First-principles data

| formula | symmetry | case | method | remark | result |
|---|---|---|---|---|---|
| hexagonal AlPO4 | P6422 | +2% biaxial strain in the (0001) plane, other dimensions held | SevenNet-0 (machine-learned potential) | - | energy relative to the unstrained cell 8.648 meV/atom; mean in-plane stress, positive in tension 4.679 GPa |
| tetragonal Mn3CrMo4 | P4/mmm | +3% biaxial strain in the (001) plane | r²SCAN | doubtful | net magnetic moment 0.60 μB per atom |
| monoclinic Ga4In2Te5Se | Cm | - | PET-MAD-S 1.6+D3(BJ) (machine-learned potential) | - | lowest optical phonon at the zone centre (negative if imaginary) 41.67 cm⁻¹ |
| cubic RuSi | Fm-3m | - | r²SCAN | - | density of states within about 0.2 eV of the Fermi level 0.357 states/eV per atom; energy relative to the P4/nmm structure 543.0 meV/atom |
| orthorhombic Cd5Mg5SrBa | Pmmm | - | r²SCAN | - | formation energy -0.23 eV per atom |
| trigonal FeKO6Br | P312 | at 5 GPa | SCAN+rVV10 | - | largest spin moment on one atom 1.673 μB |
| tetragonal InCuNi2 | P4/mmm | - | HSE06 | doubtful | mean Fermi velocity 6.998 10⁵ m/s |
| half-Heusler BiPtTb | - | - | BEEF-vdW | - | net magnetic moment 1.96 μB per atom |